Simulation summary

hexagonal UPd₂Al₃ [P6/mmm], neutral Pd on the U site, 36-atom simulation cell, with respect to the elemental phases
functional: HSE
remark: not the ground state; doubtful: it includes the strain energy of another functional's geometry
formation enthalpy: 1.98 eV

monoclinic Sn₅Ge₆C [Cm], neutral Sn on the Ge site (site 5 of 6), 36-atom simulation cell, with respect to the elemental phases
functional: GGA-PBEsol
formation enthalpy: 0.11 eV

tetragonal SrZn₂InGa [I4mm], neutral Zn-site vacancy, 25-atom simulation cell, with respect to the elemental phases
functional: GGA-PBEsol
formation enthalpy: 0.86 eV

tetragonal Cs₂SbOF₅ [I4mm], neutral Cs-site vacancy, 36-atom simulation cell, with respect to the elemental phases
functional: GGA-PBEsol
formation enthalpy: 5.20 eV